{"formula": "aqueous Si-O scission with the HF/H3O⁺ pair as the etchant (SiF3-OSi(OSiH3)3 cluster for SiO2)", "case": "3 additional explicit water molecules, 1 M preassociated etchant, associative pathway", "xc": "ωB97M-V/SMD//B3LYP-D4", "remark": "this method missed its lab check; in ωB97M-V/SMD it lies below a neighboring minimum, so is no barrier from that side", "TS3 free energy referenced to the free reactants (H transfer, 25 °C) [kJ/mol]": 19.7}
{"formula": "tetragonal (P4mm) BaTiO3(001) sandwiched between RuO2-terminated SrRuO3(001) electrodes under short-circuit conditions", "case": "17 cation planes thick, ending in BaO, cubic perovskite SrRuO3 strained to fit the film, abrupt single-domain model, with Sr in place of all the outermost cations at its top interface", "xc": "RPBE on r2SCAN+rVV10 geometries", "remark": "not checked against measurements; sensitive to spin; a band edge may be pinned at the Fermi level", "shift in the average of the top and bottom electron barriers on switching the polarization from down to up [eV]": -0.03}
{"formula": "m-zirconia", "case": "substitutional Te on the O site, charge state 0, at the O site coordinated by 3 Zr at 2.05–2.16 Å", "xc": "r2SCAN", "Bader charge of one O atom 4.4 Å from the defect center [e]": -1.33, "Bader charge of one O atom 4.5 Å from the defect center [e]": -1.34}
{"formula": "SiC", "sg": "P63mc", "case": "Cu on Si's site at the Si core of the basal 90° Shockley partial, 4H polytype, Burgers vector 1/3⟨1-100⟩, line along ⟨11-20⟩, glide plane (0001), core structure: glide set, with the double-period reconstruction, one defect per 12.3 Å of line", "xc": "dielectric-dependent r2SCAN hybrid on r2SCAN geometries", "remark": "the same calculation in r2SCAN missed its lab check in Si; the clean core has a lower form, which was corrected for", "binding energy to the dislocation (positive = attractive) for a mid-gap Fermi level, charge state 0 at the core and -1 in the bulk [eV]": 2.55}
{"formula": "InGaZnO4 (amorphous, low density, 4.75 g/cm³)", "case": "O atom (bonded to 2 In and 1 Zn; 3.13 Å from the defect) at an O vacancy (charge +2; the missing O was bonded to 2 In and 1 Ga; nearest metals In at 1.9 Å, In at 2.5 Å, Ga at 2.7 Å, Ga at 3.4 Å and In at 3.8 Å)", "xc": "HSE06 on r2SCAN geometries", "remark": "such values missed their lab check; a learned potential made the glass; the sign means little, as η is near 1", "¹⁷O quadrupole coupling constant (C_Q) [MHz]": 5.03}
{"formula": "SiO2 in the amorphous state", "case": "reaction Si-O + CH3OH → Si-OCH3 + H-O of one molecule with one Si-O bond, one bond selected for low ETS, r = 1.63 Å, CN(attacked Si) = 4 O, CN(leaving O) = 2 Si, θ(Si–O–Si) = 125°", "xc": "r2SCAN on r2SCAN+rVV10 geometries", "remark": "barely checked against measurements; a learned potential made the glass; probably about 0.2 eV too low, to judge by coupled cluster on molecules", "transition-state energy relative to the gas-phase molecule and pristine glass [eV]": 0.58, "reaction barrier measured from the molecule's most stable state beside the bond [eV]": 0.48}
{"formula": "interstitial H in non-crystalline In-Zn oxide of metal ratio In:Zn = 5:1", "case": "q = -1, H–Zn = 1.65 Å, H–In = 1.90 Å, nearest O at 2.49 Å from H", "xc": "r2SCAN", "remark": "a learned potential made the glass; this method's wavenumbers just missed their lab check", "ω_max of H (harmonic) [cm^-1]": 1494, "QB(H) [e]": -0.41}
{"formula": "CaTiO3 (perovskite, 8 f.u. cell, 3 Sn in place of Ti)", "case": "one special quasirandom structure, stress-free, space group P1, pseudo-cubic axes ordered a ≤ b ≤ c", "xc": "PBEsol", "remark": "the same calculation in r2SCAN+rVV10 missed its lab check; the cell is polar, so this may be a frozen ferroelectric's response", "frequency of the a-polarised soft phonon [cm^-1]": 116, "frequency of the soft mode polarized along b [cm^-1]": 78, "frequency of the soft mode polarized along c [cm^-1]": 258, "Δε_soft/ε_ion along a": 0.43, "soft-mode share of the b-axis lattice permittivity": 0.66, "proportion of the ionic dielectric response along c arising from the soft phonon": 0.10}
{"formula": "Si(111), with one F on each top Si atom", "case": "recoil ejection of SiF from the surface, kick along the outward normal to the group SiF as a whole, which has 3 Si-Si bonds to the surface and whose Si lies 1.61 Å below the highest atom, 1.15 nm² cell at 0 K", "xc": "PBEsol on r2SCAN geometries", "remark": "the same calculation in r2SCAN missed its lab check on differences between elements' cohesive energies", "frozen-geometry removal energy E_rem of neutral SiF [eV]": 5.89}
{"formula": "adsorbed Ti(C6H6)2 on the Si termination of C49-TiSi2(021) (indexed with a < c < b)", "xc": "RPBE//rev-vdW-DF2", "remark": "the same calculation in rev-vdW-DF2 missed its lab check", "surface binding energy of the adsorbate, Eb (negative if bound) [eV]": 0.12, "formation energy relative to Ti(s), CH4(g) and H2(g) [eV]": 14.57}
{"formula": "fluorite-type CoSi2", "sg": "Fm-3m", "case": "Be on Co's site", "xc": "RPBE", "remark": "not checked against measurements", "principal value of the isotropic elastic dipole tensor, P (positive = expansive) [eV]": -0.7}
{"formula": "isolated system of one neutral lithium atom and one neutral magnesium atom", "case": "minimum-energy electronic state among those found", "xc": "scalar-relativistic r2SCAN", "excitation energy from the lowest to the next electron configuration found at 0.07 Å [eV]": 0.45, "excitation energy from the lowest to the next electron configuration found at 0.1 Å [eV]": 0.20, "excitation energy from the lowest to the next electron configuration found at 0.125 Å [eV]": 0.31, "excitation energy from the lowest to the next electron configuration found at 0.15 Å [eV]": 0.48, "excitation energy from the lowest to the next electron configuration found at 0.2 Å [eV]": 0.77, "excitation energy from the lowest to the next electron configuration found at 0.25 Å [eV]": 0.93}
{"formula": "interstitial H near the interface of Al2O3 on As-terminated In0.5Ga0.5As(001)", "case": "0.3 Å into the amorphous Al2O3 from interface 2, the lower As-terminated (001) face of In0.5Ga0.5As against Al2O3, bonded to 1 O at charge +1, bonded to 2 Al at charge -1", "xc": "HSE06", "remark": "one site in one model; the H stays a proton, with its electrons on the stack's own atoms; this method missed its lab check", "isotropic hyperfine coupling constant A_iso of the 115In nucleus with the most spin density, charge state 0 [MHz]": 3029.9}
{"formula": "bare Ru(0001) surface", "case": "reaction Hf(MeCp)2Me(OMe) → C14H19HfO* + H* (by C-H scission; Hf(MeCp)2Me(OMe) = methoxo(methyl)bis(methylcyclopentadienyl)hafnium) at a full inhibitor layer of ethanol (bound by EtOH → C2H5O* + ½ H2; 5.7 per nm²), less one molecule per cell,, in-plane cell area 1.57 nm², pressure of the gas 10 Pa", "xc": "transition-state theory on optB88-vdW//r2SCAN+rVV10", "remark": "not checked against measurements; an unconfirmed saddle; the inhibitors move aside, over an unknown barrier; with estimated vibrations", "Arrhenius activation energy of the reaction from the adsorbed state at 250 °C [eV]": 0.72, "base-10 logarithm of the unimolecular rate constant from the adsorbed state in s⁻¹ at 250 °C": 3.5, "log10(k_rev/s⁻¹) at 250 °C": 8.4, "log10 of the reactive sticking probability at 250 °C": -8.2}
{"formula": "interstitial fluorine in amorphous indium gallium zinc oxide (In:Ga:Zn = 3:2:1)", "case": "Fermi level at the conduction band edge, relative to ½F2", "xc": "r2SCAN", "remark": "a learned potential made the glass; not checked against measurements", "root-mean-square deviation of the formation energy from its site average, charge -1 [eV]": 0.25}
{"formula": "adsorbed C6H6 on Rh(111)", "xc": "r2SCAN+rVV10//rev-vdW-DF2", "remark": "the same calculation in rev-vdW-DF2 missed its lab check; some starts fell apart, so it may be short-lived; the slab's lower magnetic state isn't used", "surface binding energy of the adsorbate, Eb (negative if bound) [eV]": -2.81, "formation energy with CH4(g) and H2(g) as reference states [eV]": 4.46}
{"formula": "NiSi", "sg": "Pnma", "case": "randomly placed interstitial N atoms, 6.2 per 100 lattice sites", "xc": "PBEsol", "remark": "a cell changed shape, which a film might not allow", "root-mean-square displacement of atoms from their ideal lattice positions [Å]": 0.17, "largest principal strain against the perfect crystal at equal volume (in any cell, uncertain by up to 2 points) [%]": 6.1, "average number of Si neighbors per interstitial atom": 2, "average number of Ni neighbors per interstitial atom": 3}
{"formula": "third TS in the Si-Ge bond-breaking reaction between HF2⁻(aq) and the SiGe model cluster Si(GeH3)F2-GeH3", "case": "3 further explicit waters, etchant at 1 mol/L, associative path; at this point: Si-Ge breaks", "xc": "ωB97M-V/SMD//B3LYP-D4", "Wiberg index of the scissile Si–Ge bond to the leaving group": 0.18, "IAO charge on the central Si atom [e]": 1.66, "IAO-derived partial atomic charge on the Ge being displaced [e]": -0.29}
{"formula": "TaN(10-11) surface reaction Ta(NH2)Cl* → Ta(NH2)* + Cl* (ε phase, N-terminated slab)", "xc": "harmonic transition-state theory on r2SCAN+rVV10//rev-vdW-DF2", "remark": "the same calculation in rev-vdW-DF2 missed its lab check on barriers", "log10 of the forward rate constant in s⁻¹ at 200 °C": 4.9, "log10 of the forward rate constant in s⁻¹ at 300 °C": 6.2, "log10 of the forward rate constant in s⁻¹ at 400 °C": 7.2, "lg(k_rev/s⁻¹) at 300 °C, site-normalised, unit coverages": 8.7}
{"formula": "substitutional Cu on the Zr site in amorphous Ru50Zr50", "case": "averaged over sites", "xc": "r2SCAN", "remark": "this method missed its lab check; a learned potential made the glass; only 1 site gave a value; sites were chosen for an easy hop of the host's atom", "excess activation energy of vacancy-mediated hopping over Zr's own (hop barrier difference less vacancy binding) [eV]": 0.15}
{"formula": "bare Cu(111) surface", "case": "reaction BuCCH → C6H9* + H* (by C-H scission; BuCCH = 1-hexyne), in-plane cell area 0.88 nm², pressure of the gas 10 Pa", "xc": "transition-state theory on r2SCAN+rVV10", "remark": "this method missed its lab check on sticking probabilities", "Arrhenius activation energy of the reaction from the adsorbed state at 250 °C [eV]": 1.48, "log10 of the prefactor of the reaction from the adsorbed state in s⁻¹ at 250 °C": 14.2, "base-10 logarithm of the unimolecular rate constant from the adsorbed state in s⁻¹ at 250 °C": 0.0, "log10(k_rev/s⁻¹) at 250 °C": 2.9, "log10 of the reactive sticking probability at 250 °C": -0.2}
{"formula": "free-standing (211) slab of antipolar orthorhombic (Pbca) HfO2 with 5 cation layers", "case": "planes indexed using lattice constants 10.0, 5.2, 5.0 Å, after adsorption of 4 H2O on each face of the 89 Å² cell", "xc": "r2SCAN+rVV10", "remark": "not checked against measurements; sensitive to the arrangement of H; the k-mesh can miss a band edge", "ionisation energy on the higher-vacuum-level side [eV]": 6.63, "ionisation energy on the lower-vacuum-level side [eV]": 6.42, "χ (face with higher E_vac) [eV]": 1.86, "E_vac − E_CBM on the side where the vacuum level is lower [eV]": 1.65, "theoretical E_gap (counting any surface states) [eV]": 4.77}
{"formula": "gas-phase reaction Al(N(CH3)2)F2 → AlF2 + N(CH3)2", "xc": "PBE0-D3(BJ)", "remark": "not checked against measurements", "ΔH_rxn at 298 K [kJ/mol]": 368.7, "ΔS_reaction (T = 298 K, P = 1 bar) [J/(mol K)]": 187}
{"formula": "the reaction Ti(N(CH3)2)2(Cp)* → Ti(N(CH3)2)2* + (Cp)* on Si-terminated TiSi(210) (axes b < c < a)", "xc": "RPBE//rev-vdW-DF2", "remark": "this method puts whole depositions too far uphill", "reaction energy E_rxn, non-interacting separate adsorbates [eV]": 0.03}
{"formula": "C_O accompanied by added F near the interface of an a-SiO2 layer on a-InGaZnO4 (model #2)", "case": "2.0 Å deep in a-InGaZnO4, measured from interface 1", "xc": "HSE06", "remark": "one site in one model", "net spin moment of the cell at charge +2 [Bohr magnetons]": 1, "largest atomic Hirshfeld spin population, on C, charge state +2 [Bohr magnetons]": 0.34}
{"formula": "beta-gallium oxide", "case": "substitutional As on the O site, O site, CN = 3 (Ga), d_avg = 1.91 Å, M = 0 μB (q = +3), 1 μB (q = +2), metastable at q = +3", "xc": "HSE06", "remark": "it has rearranged away from the named sites; one charge is never the lowest (negative U); from an extrapolated curve; such values missed their lab check", "Franck–Condon shift dFC in charge state +2, from the geometry of charge state +3 [eV]": 1.86, "HR factor, q = +2, starting at the q = +3 geometry": 61}
{"formula": "isolated system of one neutral silicon atom and one neutral zinc atom", "case": "minimum-energy electronic state among those found", "xc": "scalar-relativistic r2SCAN", "excitation energy from the lowest to the next electron configuration found at 1.2 Å [eV]": 0.57, "excitation energy from the lowest to the next electron configuration found at 1.3 Å [eV]": 0.87}
{"formula": "CoAs2", "sg": "Pnnm", "case": "r2SCAN structure, axes c < a < b", "xc": "r2SCAN + Boltzmann transport with a constant mean free path", "remark": "this method missed its lab check; a component's sign depends on the scattering that is assumed; so anisotropic that a polycrystal's value can lie far from the mean", "ordinary Hall coefficient R0 at 295 K in a weak field parallel to a (negative for electron-like carriers) [×10⁻¹⁰ m³/C]": 0.274, "low-field Hall coefficient R0 for H ∥ b at T = 295 K [×10⁻¹⁰ m³/C]": 0.030, "RH (ordinary, B → 0, B ∥ c, T = 295 K, negative if electron-like) [×10⁻¹⁰ m³/C]": -1.56, "295 K ordinary Hall coeff. (low field, avg. over directions, − for electrons, + for holes) [×10⁻¹⁰ m³/C]": -0.419}
{"formula": "isolated system of one neutral nitrogen atom and one neutral bromine atom", "case": "lowest electronic state found, head-on collision, vs. center-of-mass energy", "xc": "scalar-relativistic r2SCAN", "remark": "not checked against measurements", "minimum approach distance at an energy of 1 eV [Å]": 1.390, "minimum approach distance at an energy of 3 eV [Å]": 1.328, "minimum approach distance at an energy of 10 eV [Å]": 1.203, "minimum approach distance at an energy of 30 eV [Å]": 1.040, "minimum approach distance at an energy of 100 eV [Å]": 0.824, "minimum approach distance at an energy of 300 eV [Å]": 0.603}
{"formula": "oxygen-deficient Al-doped rutile TiO2 (2 Ti-site Al and 1 O vacancy in 16 f.u.)", "case": "(101) epilayer, +2% biaxial strain, most stable atomic arrangement identified, sp. gr. P1", "xc": "r2SCAN+rVV10", "remark": "not checked against measurements; the rutile cell can't hold a distortion that may lower it; for one orientation of the dopants", "ECoN(Ti)": 5.4, "maximum displacement of titanium atoms from their ideal sites [Å]": 0.39, "maximum displacement of oxygen atoms from their ideal sites [Å]": 0.16}
{"formula": "the reaction Ni(iPr-dad)2* → Ni(CH3CH(CH3)NCHCNCH(CH3)CH3)(iPr-dad)* + H* on Si-terminated NiSi2(111)", "case": "iPr-dad: 1,4-diisopropyl-1,4-diazabutadiene", "xc": "harmonic transition-state theory on RPBE//rev-vdW-DF2", "lg(k_rev/s⁻¹) at 300 °C, site-normalised, unit coverages": -5.5, "log10 of the fraction of gas-phase collisions with the surface that lead to reaction at 300 °C": -20.1}
{"formula": "free-standing (100)-cut slab of Pbca TiO2 (brookite) containing 6 layers of metal atoms", "case": "planes indexed using lattice constants 9.2, 5.4, 5.1 Å, after adsorption of 1 H2O on each face of the 28 Å² cell", "xc": "HSE06 on r2SCAN+rVV10 geometries", "remark": "not checked against measurements; sensitive to the arrangement of H", "magnitude of the vacuum potential step across the slab [eV]": 0.00, "change in ionization potential relative to the bare film (from the bulk VBM, averaged over both surfaces) [eV]": -0.59}